{"compound": "low-cristobalite SiO₂(101) (single-silanol coverage: 4.9 nm⁻²)", "system": "band of the umbrella of CH3 bonded to N (4 modes per cell) at the reacting site after the step O-H* + HfCp(NMe2)3 → O-Hf(C5H5)(NMe2)2* + HNMe2, cell covering 1.6 square nanometres", "method": "rev-vdW-DF2", "remark": "such values missed their lab check in r2SCAN+rVV10; the product may have lower forms", "intensity-weighted mean harmonic frequency [cm⁻¹]": 1404}